{"formula": "zinc metagermanate ilmenite", "case": "Fe dopant on a Ge site (Fe(Ge)), site fraction 1/8", "xc": "HSE", "net spin magnetic moment per cell [μ_B]": 4, "max. atomic spin moment m_s [μ_B]": 3.695}
{"formula": "ordered In0.375Al0.625P", "sg": "R3m, rhombohedral", "case": "Ni dopant on an Al site (Ni(Al)) (site 4 of 5), site fraction 1/20", "xc": "r2SCAN+rVV10", "remark": "doubtful: the moment doesn't fit the electron count, so bands are partly filled on this k-mesh", "net spin magnetic moment per cell [μ_B]": 2.725, "max. atomic spin moment m_s [μ_B]": 1.338}
{"formula": "BaLaNO", "sg": "Pca2_1, orthorhombic", "case": "neutral interstitial N (N(i)), 32-site supercell", "xc": "GGA-PBEsol", "net spin magnetic moment per cell [μ_B]": 1, "max. atomic spin moment m_s [μ_B]": 0.159}
{"formula": "Cs2KIrF6", "sg": "Fm-3m, cubic", "case": "Cd dopant on an Ir site (Cd(Ir)), site fraction 1/4", "xc": "r²SCAN", "net spin magnetic moment per cell [μ_B]": 1}